Computed values

CaCdZnNAs (P2₁/m) was studied in WC (remark: doubtful: it includes the strain energy of another functional's geometry), where its E_f equals -0.53 eV atom⁻¹.